Simulation summary

According to DFT (r2SCAN), a neutral Sb-site vacancy in Rb2CaMgSb2 (P-4m2) (24 atoms per supercell) has a mean radial displacement of the defect's first coordination shell (positive outward) of -0.094 Å and a greatest distance moved by any host atom of 0.227 Å.